Computed values

When LiFeF₆ (space group R-3) (at the lattice parameters of LiOsF₆) is calculated with r²SCAN (remark: without LO-TO splitting), the highest-frequency Γ mode without LO–TO splitting is 677 cm^-1.
We ran PBEsol+D3 on Cs3AuBr2 (space group I4/mmm) (on the lattice of Cs3AuI2) (remark: without LO-TO splitting) and found that its highest-frequency Γ mode without LO–TO splitting is 76 cm^-1.
When beryllium monoxide (space group P4₂/mnm) ([110] axis strained uniaxially by -2%) is calculated with LDA (remark: without LO-TO splitting), the highest-frequency Γ mode without LO–TO splitting is 993 cm^-1. Measurements on unstrained BeO (bromellite, P63mc) find a highest zone-centre phonon of 1097 cm⁻¹ (Raman).
We ran r²SCAN on Ta₃Pd (space group Pm-3n) (remark: without LO-TO splitting) and found that its highest-frequency Γ mode without LO–TO splitting is 252 cm^-1.
When Sr₂PtCoSi₂ (space group P-4m2) is calculated with GGA-PBEsol (remark: without LO-TO splitting), the highest-frequency Γ mode without LO–TO splitting is 378 cm^-1.
When Y2ScInN4 (space group Cmmm) (+1.2% biaxial strain in the (001) plane) is calculated with r²SCAN (remark: without LO-TO splitting), the highest-frequency Γ mode without LO–TO splitting is 617 cm^-1.
We ran GGA-PBEsol on In4As3Bi (space group Amm2) (remark: without LO-TO splitting) and found that its highest-frequency Γ mode without LO–TO splitting is 208 cm^-1.
When HfW₃C₂As₂ (space group P3m1) is calculated with MACE-MPA-0 (machine-learned potential) (remark: without LO-TO splitting), the highest-frequency Γ mode without LO–TO splitting is 440 cm^-1.